Calculated properties

A surface Ge atom (bonded to 3 Ge, and to O of the adsorbate; 0.6 Å below the adsorbate-free surface's top heavy atom) beside intact adsorbed SiMe3(OMe) on bare Ge(100) slab with p(2×2) dimer buckling (at a coverage of 0.78/nm²) was studied in r2SCAN+rVV10, where its shortest Ge-Ge bond distance equals 2.48 angstrom, its longest Ge-Ge bond distance equals 2.57 angstrom and its Ge–O bond length to the adsorbate equals 2.10 angstrom.